formula & case & method & remark & result \\
\hline
HCl on C-precovered Mo(110) (5.3 C/nm²) & surface cell area 1.12 nm² & RPBE//rev-vdW-DF2 & the same calculation in rev-vdW-DF2 missed its lab check on clean surfaces; an adsorbed state may be short-lived; the layer has a lower arrangement that the search missed & adsorbate binding energy (negative = attractive) 0.08 eV; change in E_ads with respect to the pristine surface (positive = less strongly bound) 0.03 eV \\
amorphous Al2O3 with 7.2 OH per nm² & MoO2Cl2 adsorbed on a full inhibitor layer of acetic acid (bound by AcOH + OH* → C2H3O2* + H2O; 5.4 per nm²), less one molecule per cell,, 1.11 nm² cell & r²SCAN+rVV10 & not checked against measurements; one patch of a glass that a learned potential made; the reference layer relaxed to a lower form; the slab has a lower form & molecular adsorption energy (negative if bound) -1.17 eV \\